crystal	space group	method	result
monoclinic MnP<sub>4</sub>O<sub>12</sub>	C2/c, No. 15	r²SCAN+U	VB1–VB2 splitting in the spin channel of the VBM 0.10 eV
tetragonal Hf<sub>2</sub>SiAs<sub>3</sub>	P-4m2, No. 115	r2SCAN	interband part of Im ε(ω) at a photon energy of 3 eV 18; interband part of Im ε(ω) at a photon energy of 5 eV 15